Calculated properties

When an O atom (bonded to 2 In and 1 Ga at 1.87 to 2.15 Å) in amorphous phase of InGaZnO₄ (270 K/ps quench) (non-defective cell, melt-quench realization 7) is calculated with r2SCAN with semicore states (remark: such values missed their lab check; a learned potential made the glass), the C_Q(¹⁷O) is 5.28 MHz.
When a substitutional Ru impurity at the Hf site (Ru(Hf)) in baddeleyite-type HfO₂ (total magnetic moment 3 μB for q = +1 and 2 μB for q = 0) is calculated with r2SCAN (remark: the host also self-traps holes; such barriers missed their lab check, and real ones can be far lower), the classical activation energy for hole capture at charge 0, from the CC diagram is 0.18 eV and the ΔEb for h⁺ capture (Marcus), initial charge state 0 is 0.15 eV.
We ran r2SCAN+rVV10 on an inhibitor layer of acetone (bound by acetone → C3H5O* + ½ H2) on clean Ru(0001) surface (surface cell area 1.57 nm²) (remark: this method missed its lab check on layers' densities and losses) and found that its saturation coverage, until sites run out or further molecules gain over 1.0 eV less than the first is 4.4 molecules per nm².
When gaseous SeOF2 (name: difluorooxoselenium) is calculated with ωB97M-V//ωB97X-D3(BJ), the energy change of the cation on relaxation from the neutral geometry is -0.42 eV and the anion relaxation energy (E_relaxed − E_neutral geometry) is -1.93 eV.
When the reaction [C4H10O3P]* + Ru(chd)(CO)3 → [C4H10O3P]Ru(chd)(CO)2* + CO (Ru(chd)(CO)3 = tricarbonyl(1,3-cyclohexadiene)ruthenium) at a full inhibitor layer of butylphosphonic acid (bound by BuPO3H2 + OH* → PC4H10O3* + H2O; 0.7 per nm²) on methylated a-SiO₂ representing SiOCH, with surface densities of 2.8 nm⁻² for Si-CH₃ and 1.4 nm⁻² for OH (1.45 nm² supercell, gas pressure 10 Pa) is calculated with transition-state theory on HSE06-D3(BJ)//r2SCAN+rVV10 (remark: not checked against measurements; an unconfirmed saddle; one patch of a glass that a learned potential made; the slab may have a lower form; with estimated vibrations), the Arrhenius activation energy at 250 °C, relative to the adsorbed state is 2.56 eV, the log10(k/s⁻¹) from the adsorbed state at 250 °C is -13.1, the common logarithm of the rate coefficient for the reverse process (per second) at 250 °C is 1.7 and the log10 γ (γ = reaction probability per collision) at 250 °C is -25.1.
When Sn impurity in the Σ5 (001) twist GB of bcc Mo (A = 0.99 nm² per solute) is calculated with PBEsol (remark: only its sign in r2SCAN was checked against measurements), the effect of solute on work of separation, per solute atom, Rice-Wang (positive = cohesion-enhancing, negative = embrittling), without solute rearrangement to other surface sites is -1.46 eV.
We ran r2SCAN+rVV10 on MoOCl4 adsorbed on a full inhibitor layer of butanal (bound by butanal → C4H7O* + ½ H2; 4.0 per nm²), less one molecule per cell, on clean W(110) surface (surface cell area 1.48 nm²) (remark: not checked against measurements) and found that its molecular adsorption energy (negative if bound) is -3.96 eV.
When a substitutional Sn impurity at the Hf site (Sn(Hf)) in zircon-type HfSiO₄ (minimum-energy configuration at every charge state) is calculated with HSE06 (remark: not checked against measurements), the formation energy relative to the unstrained crystal at -1.5% hydrostatic volume strain, defect charge 0 is -32 meV, the formation energy relative to the unstrained crystal at +1.5% hydrostatic volume strain, defect charge 0 is 28 meV, the strain-induced shift in formation energy under -2% in-plane biaxial strain on (001), charge state q = 0 is -135 meV, the strain-induced shift in formation energy under +2% in-plane biaxial strain on (001), charge state q = 0 is 89 meV, the change in defect formation energy at -1% strain under uniaxial stress along [100] for charge state 0, most favorable orientation is -29 meV and the change in defect formation energy at +1% strain under uniaxial stress along [100] for charge state 0, most favorable orientation is 25 meV.